Simulation summary

PBEsol+DMFT predicts that PdIr7Si4 (I-42m) has a largest lasting moment of a d shell in the paramagnet of 0.024 μB, a largest instantaneous moment of a d shell of 0.787 μB and a mass enhancement of the quasiparticles of 1.002.
DFT-r2SCAN gives NbWPt2 (Pmmm) a phonon-limited resistivity at 300 K of 22 μΩ cm.
mBEEF gives Ag2ZnSiS4 (Pmn21) a volume of 21 Å³ per atom.
DFT-r2SCAN predicts that Al3B2P3Sb2 (R3m) (in the Al3B2P3As2 lattice) has a density of states within about 0.2 eV of the Fermi level of 0.134 states/eV per atom.
HSE12s predicts that TiNbV4 (F-43m) (remark: without LO-TO splitting) has a highest zone-center phonon of 284 cm⁻¹.
DFT-HSE06 gives strontium thioaluminate (I422) (in the BaAl2S4 lattice) a computed smallest direct gap of 4.857 eV.
DD-RSH-CAM gives BaAlGaB2O7 (R3) a computed band gap of 8.9 eV.
BEEF-vdW predicts that CuAgSn (P4/nmm) has a density of states within about 0.2 eV of the Fermi level of 0.401 states/eV per atom.